Computed values

| formula | symmetry | case | functional | remark | result |
|---|---|---|---|---|---|
| Mg2LaTaO6 | R-3 | (11-20) surface, 5.6 Å film | PBEsol | - | mean distance to the closest neighbouring atom 1.932 Å; z_max − z_min of the slab's atomic positions 5.602 Å; shortest interatomic distance 1.866 Å |
| YScN2 | P4/mmm | (110) surface, 11.7 Å film | PBEsol | - | mean distance to the closest neighbouring atom 2.259 Å; z_max − z_min of the slab's atomic positions 9.454 Å; shortest interatomic distance 2.140 Å |
| ordered Hf0.5Zr0.5O2 (110) surface | No. 88 | 7.1 Å slab | PBEsol | - | mean distance to the closest neighbouring atom 2.008 Å; z_max − z_min of the slab's atomic positions 5.662 Å; shortest interatomic distance 1.990 Å |
| C16 Zr2Ni | I4/mcm | (101) surface, 8.2 Å film | PBE | - | mean distance to the closest neighbouring atom 2.621 Å; z_max − z_min of the slab's atomic positions 6.637 Å; shortest interatomic distance 2.546 Å |
| YScAlN3 | P3m1 | (11-20) surface, 4.8 Å film | PBE | - | mean distance to the closest neighbouring atom 2.054 Å; z_max − z_min of the slab's atomic positions 3.507 Å; shortest interatomic distance 1.860 Å |
| TaC (tantalum carbide) | No. 186 | (11-20) surface, 5.1 Å slab | PBE | - | mean distance to the closest neighbouring atom 2.034 Å; z_max − z_min of the slab's atomic positions 3.567 Å; shortest interatomic distance 2.006 Å |
| Li4BaN2 (110) surface | No. 141 | 5.5 Å slab | PBE | - | mean distance to the closest neighbouring atom 1.998 Å; z_max − z_min of the slab's atomic positions 5.364 Å; shortest interatomic distance 1.810 Å |
| rocksalt magnesium oxide (001) surface | - | 6.3 Å slab | PBEsol | - | mean distance to the closest neighbouring atom 2.099 Å; z_max − z_min of the slab's atomic positions 4.269 Å; shortest interatomic distance 2.089 Å |
| SiGe3O8 | P1 | - | PBEsol | doubtful | mean distance to the closest neighbouring atom 1.696 Å; average distance from Ge to its 4 nearest neighbors 1.749 Å |
| HfOS (hafnium oxysulfide) | No. 198 | (001) surface, 8.4 Å slab | PBEsol | - | mean distance to the closest neighbouring atom 2.143 Å; z_max − z_min of the slab's atomic positions 6.975 Å; shortest interatomic distance 1.900 Å |
| BaNi2As2 | C2/m | (001) surface, 3.9 Å film | PBEsol | - | mean distance to the closest neighbouring atom 2.430 Å; z_max − z_min of the slab's atomic positions 2.831 Å; shortest interatomic distance 2.263 Å |
| Ta2HfSi6 (001) surface | No. 21 | 13.3 Å slab | PBEsol | - | mean distance to the closest neighbouring atom 2.578 Å; z_max − z_min of the slab's atomic positions 11.21 Å; shortest interatomic distance 2.549 Å |
| CrFeB8 | P2/m | (110) surface, 5.0 Å film | PBE | doubtful | mean distance to the closest neighbouring atom 1.730 Å; z_max − z_min of the slab's atomic positions 3.430 Å; shortest interatomic distance 1.631 Å |
| Ta2C | - | (10-10) film, about 11 Å thick, with Nb for the outermost Ta | PBEsol | - | mean distance to the closest neighbouring atom 2.146 Å; thickness d from the bottommost to the topmost atom 9.381 Å; shortest interatomic distance between a substituted site and the remainder of the film 2.095 Å |
| NiCdSn2 (10-10) surface | No. 164 | 11.0 Å slab | PBEsol | - | mean distance to the closest neighbouring atom 2.601 Å; z_max − z_min of the slab's atomic positions 9.578 Å; shortest interatomic distance 2.537 Å |
| LiC (100) surface | No. 71 | 9.1 Å slab | r2SCAN | - | mean distance to the closest neighbouring atom 1.712 Å; z_max − z_min of the slab's atomic positions 7.121 Å; shortest interatomic distance 1.250 Å |
| B3N2P | P3m1 | (11-20) surface, 8.3 Å film | PBEsol | - | mean distance to the closest neighbouring atom 1.590 Å; z_max − z_min of the slab's atomic positions 8.239 Å; shortest interatomic distance 1.460 Å |
| MoCrC2 (10-10) surface | No. 164 | 7.3 Å slab | PBEsol | doubtful | mean distance to the closest neighbouring atom 2.011 Å; z_max − z_min of the slab's atomic positions 5.934 Å; shortest interatomic distance 1.939 Å |
| ordered Cs0.25Rb0.75 (110) surface | No. 225 | 16.0 Å slab | PBEsol | - | mean distance to the closest neighbouring atom 4.875 Å; z_max − z_min of the slab's atomic positions 12.75 Å; shortest interatomic distance 4.829 Å |
| TaWTe4 | No. 8 | nanosheet, 2L | PBE+D3(BJ) | - | mean distance to the closest neighbouring atom 2.731 Å; thickness d from the bottommost to the topmost atom 10.56 Å; mean interlayer d-spacing 6.733 Å |
| TaWMo (010) surface | No. 42 | 11.5 Å slab | PBE | - | mean distance to the closest neighbouring atom 2.734 Å; z_max − z_min of the slab's atomic positions 9.263 Å; shortest interatomic distance 2.693 Å |
| TiTaGe2 (010) surface | No. 38 | 4.5 Å slab | PBE | - | mean distance to the closest neighbouring atom 2.616 Å; z_max − z_min of the slab's atomic positions 2.827 Å; shortest interatomic distance 2.520 Å |
| HfSiO4 (hafnium silicate) | No. 216 | (110) surface, 11.7 Å slab | PBE | - | mean distance to the closest neighbouring atom 1.679 Å; z_max − z_min of the slab's atomic positions 11.04 Å; shortest interatomic distance 1.550 Å |
| LiCuO (110) surface | No. 139 | 18.1 Å slab | PBE | - | mean distance to the closest neighbouring atom 1.896 Å; z_max − z_min of the slab's atomic positions 16.11 Å; shortest interatomic distance 1.847 Å |
| Cr (chromium) | - | film with its surfaces parallel to the (111) planes, about 7 Å thick, with manganese in place of the outermost chromium | PBEsol | doubtful | mean distance to the closest neighbouring atom 2.386 Å; thickness d from the bottommost to the topmost atom 6.389 Å; shortest interatomic distance between a substituted site and the remainder of the film 2.376 Å |
| orthorhombic copper germanium selenide (100) surface | - | 6.0 Å slab | r2SCAN | - | mean distance to the closest neighbouring atom 2.352 Å; z_max − z_min of the slab's atomic positions 4.485 Å; shortest interatomic distance 2.329 Å |
| fcc Fe | Fm-3m | (110) surface, 7.4 Å film | PBE | - | mean distance to the closest neighbouring atom 2.451 Å; z_max − z_min of the slab's atomic positions 6.254 Å; shortest interatomic distance 2.434 Å |
| TiS | P-6m2 | (11-20) surface, 11.2 Å film | LDA | - | mean distance to the closest neighbouring atom 2.405 Å; z_max − z_min of the slab's atomic positions 9.866 Å; shortest interatomic distance 2.365 Å |
| ScTe2Sb3Se (11-20) surface | No. 160 | 8.3 Å slab | PBE | - | mean distance to the closest neighbouring atom 2.776 Å; z_max − z_min of the slab's atomic positions 9.109 Å; shortest interatomic distance 2.632 Å |
| hcp platinum (10-10) surface | No. 194 | 7.2 Å slab | PBE | - | mean distance to the closest neighbouring atom 2.755 Å; z_max − z_min of the slab's atomic positions 4.803 Å; shortest interatomic distance 2.755 Å |
| LaNi2P2 (100) surface | No. 139 | 8.0 Å slab | PBE | - | mean distance to the closest neighbouring atom 2.366 Å; z_max − z_min of the slab's atomic positions 6.256 Å; shortest interatomic distance 2.191 Å |
| rocksalt hafnium carbide (110) surface | No. 225 | 4.9 Å slab | LDA | - | mean distance to the closest neighbouring atom 2.232 Å; z_max − z_min of the slab's atomic positions 3.122 Å; shortest interatomic distance 2.215 Å |